DFT results

(100)-oriented Cs3H2F surface (space group I4/mmm, no. 139), film 4.3 angstroms in thickness / DFT (r2SCAN) / γ_surf 0.20 J m⁻²
Cu3Au-type Pt3Sn, Cr(Sn) defect, 1/8 substitution / PBEsol+DMFT / largest screened d-shell local moment in the paramagnetic phase 4.189 μB / largest unscreened (instantaneous) d-shell local moment 4.295 μB
YbPdIr intermetallic (space group Imma, no. 74) / SevenNet-l3i5 (machine-learned potential) (remark: doubtful: the cell and its end members may not have kept one structure) / enthalpy of mixing ΔH_mix from the Fd-3m end members YbIr2 and YbPd2 96.80 meV/atom
scandium zirconium cobalt germanide ScZrCoGe2 (space group C2/m, no. 12), Co(Sc)^{×} defect, 30-atom cell, chemical potentials of the pure elements / PET-OMat-S (machine-learned potential) / E_form 2.80 eV